{"compound": "MoO3 (molybdenum trioxide)", "space_group": "I-42d", "system": "hydrogen in an interstitial position", "method": "the study of a defect in HSE06 (in r2SCAN's lattice)", "depth of the hydrogen interstitial donor level below the conduction band edge, from HSE06 [eV]": 0.31, "distance of the deepest charge transition level from the closer band edge, calculated with HSE06 [eV]": 0.31, "formation energy of interstitial H⁺ at the valence band maximum (HSE06, relative to H2 gas) [eV]": -3.45}
{"compound": "Cs5Cd3F11", "space_group": "P4/mmm", "system": "interstitial H", "method": "the study of a defect in HSE06 (with r2SCAN+rVV10's lattice and size correction)", "depth of the hydrogen interstitial donor level below the conduction band edge, from HSE06 [eV]": 0.61, "E_A − E_VBM of the defect (HSE06) [eV]": 5.10, "distance of the deepest charge transition level from the closer band edge, calculated with HSE06 [eV]": 0.61, "formation energy of interstitial H⁺ at the valence band maximum (HSE06, relative to H2 gas) [eV]": -3.00}
{"compound": "Ga5NO6", "space_group": "P6_3mc", "system": "hydrogen in an interstitial position", "method": "a hydrogen-like model (on r2SCAN+rVV10's band mass)", "remark": "a hydrogen-like estimate", "depth of the hydrogen interstitial donor level below the conduction band edge, from HSE06 [eV]": 0.05, "distance of the deepest charge transition level from the closer band edge, calculated with HSE06 [eV]": 0.05}
{"compound": "Cd2F6Hg", "space_group": "Immm", "system": "hydrogen in an interstitial position", "method": "a hydrogen-like model (on r2SCAN+rVV10's band mass)", "remark": "a hydrogen-like estimate", "depth of the hydrogen interstitial donor level below the conduction band edge, from HSE06 [eV]": 0.08, "distance of the deepest charge transition level from the closer band edge, calculated with HSE06 [eV]": 0.08}